r2SCAN gives TbTiP (space group P4/nmm) a shear modulus of 67 GPa and a Young's modulus of 167 GPa.

r²SCAN+rVV10 predicts that Lu4Sr3O9 (space group R3) has a shear modulus of 58 GPa and a Young's modulus of 150 GPa.

r²SCAN+rVV10 gives ZrPb2Se4 (space group Pbam) a shear modulus of 18 GPa and a Young's modulus of 47 GPa.

r²SCAN+rVV10 gives La8P4S3 (space group R-3m) a shear modulus of 41 GPa and a Young's modulus of 103 GPa.

r²SCAN+rVV10 gives Ba3OTe2 (space group Pnma) a shear modulus of 18 GPa and a Young's modulus of 45 GPa.

r²SCAN+rVV10 gives MgCu2SiTe4 (space group I-4) a shear modulus of 22 GPa and a Young's modulus of 58 GPa.

r2SCAN predicts that LaPtInH2 (space group P63/mmc) has a shear modulus of 41 GPa and a Young's modulus of 106 GPa.

r²SCAN+rVV10 predicts that Sc4SbTe3 (space group R-3m) has a shear modulus of 37 GPa and a Young's modulus of 94 GPa.

r²SCAN+rVV10 gives CuHg2GaSe4 (space group I-42m) a shear modulus of 19 GPa and a Young's modulus of 51 GPa.

r2SCAN gives Mn3Cu3O8 (space group C2/m) a shear modulus of 58 GPa and a Young's modulus of 156 GPa.

r2SCAN gives KGaGe (space group P63/mmc) a shear modulus of 26 GPa and a Young's modulus of 61 GPa.

r2SCAN gives Ir4CrV3 (space group P4/mmm) a shear modulus of 137 GPa and a Young's modulus of 353 GPa.

PBEsol gives Ti9C2N4 (space group P-3c1) a shear modulus of 131 GPa and a Young's modulus of 330 GPa.

r2SCAN predicts that Al4PdBa (space group Pmma) has a shear modulus of 37 GPa and a Young's modulus of 91 GPa.

r2SCAN gives IrThP (space group I41md) a shear modulus of 49 GPa and a Young's modulus of 134 GPa.

r2SCAN gives InY3N (space group Cmcm) a shear modulus of 53 GPa and a Young's modulus of 131 GPa.